Calculated properties

Within PBEsol on HSE06 geometries, As on Si's site next to N on O's site in α-quartz SiO2 (P3221) (charge -1, spin 1/2, about C1 symmetry) (remark: this charge is never the stable one) is found to have a net unpaired spin on all arsenic atoms combined of 0.35 electrons, a net unpaired spin on all nitrogen atoms combined of 0.11 electrons, a net unpaired spin on all oxygen atoms combined of 0.51 electrons and a net unpaired spin on all silicon atoms combined of 0.03 electrons.
Within HSE06, the point defect V_As in AsGa (charge state 0, total spin 1/2, point group approx. Cs) (remark: this charge is never the stable one) is found to have a net unpaired spin on all arsenic atoms combined of 0.33 electrons and a net unpaired spin on all gallium atoms combined of 0.67 electrons.